Calculated properties

According to CHGNet 0.3.0 (machine-learned potential), ScMoO2 (space group R-3m) has a mean atomic volume of 15 Å^3/atom.
According to r²SCAN+rVV10, Ge₂TeSeS₅ (space group Cm) has a ΔH_mix relative to Ge₂TeSe₆ (C2/m) and Ge₂TeS₆ (C2/m) of 11.29 meV per atom.
At the vdW-DF3-opt1 level, a two-dimensional crystal of Li₂TeCl₆ (space group P3̄1m) (2 layers) shows an electron effective mass of 0.99 mₑ.
At the DFT-r2SCAN level, Pd8Se7S (space group P1) shows a N(E) within ~0.4 eV of EF of 0.357 states/eV per atom and a ΔH_mix relative to PdSe (P42/m) and PdS (P42/m) of 3.852 meV per atom.